DFT results

Be substituting for Ge or Si at the interface between Si$_{0.5}$Ge$_{0.5}$ and the Ge(001) substrate, 1.55×10¹⁴ cm⁻² by HSE (remark: the alloy is an ordered stand-in) -> ΔE vs. main interface site (Ge site, Ge interior) -0.08 eV, relative energy (Ge site in the 3rd Ge atomic layer vs. main interface site) 0.00 eV, solute energy relative to the main interface site (Ge site, second atomic layer on the Ge side) 0.04 eV, energy for Si-site substitution in the Si$_{0.5}$Ge$_{0.5}$ interior with respect to the main interfacial site 0.49 eV
ZnSnP$_{2}$ (110) (I$\bar{4}$2d) with an AlInAs$_{2}$ (112) (P$\bar{4}$m2) [zincblende (110)] overlayer, coincidence cell 4 by r²SCAN+rVV10 -> separation work 1.76 J/m², distance between the closest film and substrate atoms 2.36 angstrom, interfacial dipole -0.17 eV
CdS (10$\bar{1}$0) (P6$_{3}$mc) with a HoTe (100) (Fm$\bar{3}$m) overlayer by r²SCAN+rVV10 -> shortest nearest-neighbor distance across the interface 2.64 angstrom, interfacial dipole -1.49 eV
crystalline MoTaN$_{2}$–a-Al$_{2}$O$_{3}$ interface, with 2 interfacial O atoms per nm² by r²SCAN (remark: a learned potential made the glass; this method failed its lab check) -> effective gate work function φ$_{m}$,eff 4.045 eV
ZrPt$_{3}$–Ga$_{2}$AsSb (001) interface by r²SCAN with HSE06 band edges (remark: this method failed its lab check) -> n-type Schottky barrier height 0.20 eV, p-type Schottky barrier height 0.21 eV
VGe$_{2}$–Si (110) interface by r²SCAN -> interfacial energy σ 0.81 J/m²
PbSnO3/KNbO3 on KNbO3(001) by a dielectric-dependent hybrid + SOC (remark: this method failed a lab check: barrier for electrons) -> conduction band step from the first layer to the second layer -0.670 eV
TiN(001) on HfO2(100) (polar orthorhombic hafnia structure) by r²SCAN+rVV10 -> metal–substrate distance 1.84 angstrom
Sr$_{3}$GeO (100) (Pnma) with a RhTe (10$\bar{1}$0) (P6$_{3}$/mmc) overlayer by r²SCAN+rVV10 (remark: this method failed a lab check: work of separation) -> separation work 1.33 J/m²
Fm-3m NbN(100) on R3m BaTiO3(11-20) by r²SCAN+rVV10 -> shortest nearest-neighbor distance across the interface 2.00 angstrom, interfacial dipole -0.56 eV
P63/mmc Cr2AlC(0001) on Fddd Sc2S3(001) by r²SCAN+rVV10 -> shortest nearest-neighbor distance across the interface 2.30 angstrom, interfacial dipole 0.42 eV
Ga_Si at the ScSi(010)/Si(001) interface, 1.69×10¹⁴ cm⁻² by r²SCAN (remark: the Fermi level reaches a band edge; a lone dopant may differ; an idealized interface; this method failed its lab check) -> n-type Schottky barrier height 0.00 eV, p-type Schottky barrier height 0.78 eV
film of a-Si$_{0.8}$Al$_{0.2}$O$_{1.9}$ on MoTe$_{2}$ monolayer by dielectric-dependent PBE0 (remark: a learned potential made the glass; this method failed its lab check) -> calculated insulator band gap 8.977 eV
crystalline Zr$_{3}$NbC$_{4}$–a-HfO$_{2}$ interface by r²SCAN with HSE06 band edges (remark: a learned potential made the glass; doubtful) -> p-type Schottky barrier height 3.79 eV
Pm-3m SrTiO3(100) on F-43m TmNiSb(100) by r²SCAN+rVV10 -> separation work 1.74 J/m², shortest nearest-neighbor distance across the interface 1.82 angstrom, interfacial dipole -0.02 eV
PbHfO3/Sr0.5Pb0.5ZrO3 on PbHfO3(001) by a dielectric-dependent hybrid + SOC (remark: this method failed a lab check: barrier for electrons) -> conduction band step from the first layer to the second layer 0.852 eV
FeRu–a-SiO$_{2}$ interface by r²SCAN with HSE06 band edges (remark: a learned potential made the glass; doubtful) -> p-type Schottky barrier height 4.827 eV
crystalline V$_{3}$Zr–a-HfO$_{2}$ interface, with 2 interfacial O atoms per nm² by r²SCAN with HSE06 band edges (remark: a learned potential made the glass; doubtful) -> p-type Schottky barrier height 4.406 eV
TiN(001) on CaTiO3(100) (orthorhombic perovskite structure) by r²SCAN+rVV10 -> metal–substrate distance 1.83 angstrom
a-SiO$_{2}$/largely crystalline HfO$_{2}$ with a layer of (Sn,Lu)O$_{x}$, Sn:Lu = 75:25 by r²SCAN with HSE06's opening (remark: a learned potential made the glass) -> calculated slab band gap 3.706 eV
Pm-3m TiRu(100) on Ibam SiSe2(010) by r²SCAN+rVV10 -> shortest nearest-neighbor distance across the interface 2.61 angstrom, interfacial dipole -0.22 eV
crystalline MoWC$_{2}$–a-ZrO$_{2}$ interface, with 2 interfacial O atoms per nm² by r²SCAN with HSE06 band edges (remark: a learned potential made the glass; doubtful) -> p-type Schottky barrier height 3.429 eV
NiGe–CdS (10$\bar{1}$0) interface by r²SCAN -> interfacial energy σ 1.15 J/m²
AlInAs$_{2}$ (112) (P$\bar{4}$m2) [zincblende (110)] covered by LaLuO$_{3}$ (100) (Pnma) by r²SCAN+rVV10 with HSE06 band edges -> valence band step from the substrate to the film -2.66 eV, conduction band step from the substrate to the film 2.50 eV